Calculated properties

Si5GeSn4 in #44, V_{Sn}^0 (site 3 of 4), calculated in a cell of 30 atoms by DFT (PBEsol) → theoretical occupied-unoccupied gap 0.000 eV
CaSn2S3 in I4/mmm, (110) surface, 11.4 Å film by r2SCAN+SOC → EA 2.77 eV
TiNbGaC in #187, V_{Ga}^0 (next to 6 Ga and 6 Ti), relative to the pure elements, supercell of 32 atoms by r2SCAN+SOC (remark: doubtful: it includes the strain energy of another functional's geometry) → formation enthalpy 2.83 eV
Pd5Au in #65, (1 0 0) surface, film 7.8 angstroms in thickness by PET-OMat-S (machine-learned potential) → surface energy 1.44 J/m²
Y5Sc4In4 in #2, Hf_{Sc}, 1 in every 8 substituted by DFT (PBEsol) → density of states within about 0.4 eV of the Fermi energy 1.089 states/eV per atom
CdZn5Se3Te3 in Cm, S substituting for Se (site 2 of 3), 1 in 9 by r2SCAN meta-GGA → lattice parameter a 15.66 Å, lattice parameter b 4.208 Å, c 9.962 Å, mean dopant-site bond length (CN = 4) 2.458 Å, per-atom volume change ΔV/V_0 -0.743 %
In2SnS in #122, (1 1 0) surface, film 4.4 angstroms in thickness by HSE03+SOC → theoretical lowest direct bandgap 1.720 eV
SnGe2 in #8, As_{Ge} (site 6 of 8), 1 in every 24 substituted by rMS-RPBEl → density of states within about 0.4 eV of the Fermi energy 0.177 states/eV per atom
Sr2ZnGa2 in #12 by DFT (PBEsol) → lattice parameter a 10.85 Å, lattice parameter b 4.714 Å, c 11.21 Å, mass per unit volume 4.978 g/cm^3, mean nearest-neighbour distance 2.841 Å, cell angle beta (conventional cell) 117.9 °
PdPt5CoAl2 in #42 by PET-OMat-S (machine-learned potential) → G_Hill 61.83 GPa, modulus of elasticity (Hill average) 167.5 GPa, highest zone-center phonon frequency of the computed cell 320.3 1/cm, ΔH_mix relative to Pd6CoAl2 (Fmmm) and Pt6CoAl2 (Fmmm) 0.415 meV atom⁻¹, polycrystalline Poisson's ratio ν (Hill average) 0.354, longitudinal acoustic velocity (polycrystalline average) 4.259 km s⁻¹
Au2Ag8In in C2/m, (100) surface, 14.2 Å film by HSE06 hybrid DFT → theoretical band gap 0.00 eV
Nb8Mo in #139, (1 1 0) surface, film 13.8 angstroms in thickness by DFT (PBEsol) → density of states within about 0.2 eV of the Fermi energy 1.269 states/eV per atom
Sc5Co2 in #15, (0 0 1) surface, film 6.3 angstroms in thickness by r2SCAN+rVV10 → density of states within about 0.2 eV of the Fermi energy 1.029 states/eV per atom
Ag2Cu3In in #8 by DFT (PBEsol) → lattice parameter a 9.311 Å, lattice parameter b 3.145 Å, c 6.442 Å, mass per unit volume 9.769 g/cm^3, mean nearest-neighbour distance 2.578 Å, cell angle beta (conventional cell) 110.1 °
CsFeMo2O8 in #147, Li_{i}^0, calculated in a cell of 36 atoms by DFT (PBEsol) (remark: not the ground state) → net spin magnetic moment per cell 14 μB, highest spin magnetic moment among all atomic sites 3.759 μB
Ba3Cu2Si4 in C2/m, (001) surface, 8.7 Å film by r2SCAN+SOC → electron work function 3.01 eV